DFT results

r2SCAN meta-GGA gives FeCo2B (Pnma) a density ρ of 8.05 g/cm³, an energy above the convex hull of competing phases of 74 meV per atom, an E_coh of 5.26 eV atom⁻¹ and a DOS at the Fermi level of 0.59 per eV per atom. GGA-PBEsol predicts that Ir2Ga2Si (P-3m1) has a density ρ of 12.13 g/cm³, an energy above the convex hull of competing phases of 95 meV per atom and a DOS at the Fermi level of 0.41 per eV per atom. the bands' velocities (r2SCAN, with PBEsol's spin-orbit correction) gives hexagonal OsB (spin-orbit: if heavy) a Drude plasma frequency from r2SCAN, SOC-corrected where applicable of 6.51 eV. Boltzmann equation in r2SCAN predicts that ZnSi7P2 (P-4m2) (temperature: 300, grain: 20) has a direction-averaged lattice contribution to the thermal conductivity at 300 K from Boltzmann transport theory at the r2SCAN level of 35.32 W m-1 K-1, a mean relative phonon linewidth at 300 K (BTE, r2SCAN) of 0.46 % and an average lattice thermal conductivity at 300 K for a grain size of 20 nm (r2SCAN) of 7.57 W m-1 K-1. Boltzmann equation in r2SCAN+rVV10 predicts that CdZnSb2 (P212121) (temperature: 300) has a direction-averaged lattice contribution to the thermal conductivity at 300 K from Boltzmann transport theory at the r2SCAN level of 1.12 W m-1 K-1, a lattice thermal conductivity along the least conductive direction at 300 K (BTE, r2SCAN) of 0.98 W m-1 K-1, an anisotropy factor κ_lat(max)/κ_lat(min) at T = 300 K from the BTE with the r2SCAN meta-GGA of 1.25, a mean relative phonon linewidth at 300 K (BTE, r2SCAN) of 5.38 % and a fractional contribution of intermode tunnelling to κ_ph at T = 300 K from the phonon Boltzmann equation in r2SCAN of 13.22 %. r2SCAN meta-GGA gives Gd3PtP3 (P6_3/mmc) a ΔH_f of -1.65 eV atom⁻¹. r2SCAN meta-GGA predicts that Rb4CaP (P-3m1) has a density ρ of 1.73 g/cm³, an energy above the convex hull of competing phases of 71 meV per atom and an E_coh of 1.82 eV atom⁻¹. r2SCAN+rVV10 gives the (100) Ga4Se3 surface (Pnnm) an ionisation energy of 5.03 eV.